First-principles data

V5W3Pd4 in Imm2 / AM05 (remark: doubtful: it includes the strain energy of another functional's geometry) / total energy minus that of the I4mm configuration in which 50% of pairs are unlike: -79.10 meV/atom